First-principles data

At the r2SCAN level, Ba3ScZn4 [P4/mmm, tetragonal] shows a plasma energy of 3.80 eV, an RMS Fermi velocity of 5.05 ×10⁵ m/s, a bulk resistivity × electron mean free path of 17.7 ×10⁻¹⁶ Ω m², a plasma frequency along the direction where it is lowest of 2.23 eV, a Drude plasma energy (maximum over directions) of 4.38 eV and a ρ × λ (best axis) of 13.6 ×10⁻¹⁶ Ω m².
According to r2SCAN, ZrPtZn2 [Cmcm, orthorhombic] has a plasma energy of 4.03 eV, an RMS Fermi velocity of 4.23 ×10⁵ m/s, a bulk resistivity × electron mean free path of 14.2 ×10⁻¹⁶ Ω m², a plasma frequency along the direction where it is lowest of 3.74 eV, a Drude plasma energy (maximum over directions) of 4.24 eV and a ρ × λ (best axis) of 12.4 ×10⁻¹⁶ Ω m².
At the r2SCAN level, La2ScAu3Ga4 [P-4m2, tetragonal] shows a plasma energy of 3.66 eV, an RMS Fermi velocity of 4.55 ×10⁵ m/s, a bulk resistivity × electron mean free path of 18.1 ×10⁻¹⁶ Ω m², a plasma frequency along the direction where it is lowest of 2.44 eV, a Drude plasma energy (maximum over directions) of 4.14 eV and a ρ × λ (best axis) of 14.9 ×10⁻¹⁶ Ω m².
According to r2SCAN, IrAgB [Fdd2, orthorhombic] has a plasma energy of 3.03 eV, an RMS Fermi velocity of 5.30 ×10⁵ m/s, a bulk resistivity × electron mean free path of 30.6 ×10⁻¹⁶ Ω m², a plasma frequency along the direction where it is lowest of 2.44 eV, a Drude plasma energy (maximum over directions) of 3.49 eV and a ρ × λ (best axis) of 24.0 ×10⁻¹⁶ Ω m².
At the r2SCAN+rVV10 level, Y6Si2BiTe3 [C2/m, monoclinic] shows a plasma energy of 2.86 eV, an RMS Fermi velocity of 6.46 ×10⁵ m/s, a bulk resistivity × electron mean free path of 39.6 ×10⁻¹⁶ Ω m², a plasma frequency along the direction where it is lowest of 2.59 eV, a Drude plasma energy (maximum over directions) of 3.11 eV and a ρ × λ (best axis) of 34.2 ×10⁻¹⁶ Ω m².
At the r2SCAN level, Sr2AgIn3Sn4 [P-4m2, tetragonal] shows a plasma energy of 4.66 eV, an RMS Fermi velocity of 9.21 ×10⁵ m/s, a bulk resistivity × electron mean free path of 22.7 ×10⁻¹⁶ Ω m², a plasma frequency along the direction where it is lowest of 1.62 eV, a Drude plasma energy (maximum over directions) of 5.59 eV and a ρ × λ (best axis) of 16.2 ×10⁻¹⁶ Ω m².
At the r2SCAN level, HfPd5Zn4 [P4/mmm, tetragonal] shows a plasma energy of 5.50 eV, an RMS Fermi velocity of 6.54 ×10⁵ m/s, a bulk resistivity × electron mean free path of 11.6 ×10⁻¹⁶ Ω m², a plasma frequency along the direction where it is lowest of 4.81 eV, a Drude plasma energy (maximum over directions) of 5.81 eV and a ρ × λ (best axis) of 9.74 ×10⁻¹⁶ Ω m².
According to r2SCAN, LaMgAgZn [F-43m, cubic] has a plasma energy of 3.68 eV, an RMS Fermi velocity of 5.01 ×10⁵ m/s and a bulk resistivity × electron mean free path of 19.2 ×10⁻¹⁶ Ω m².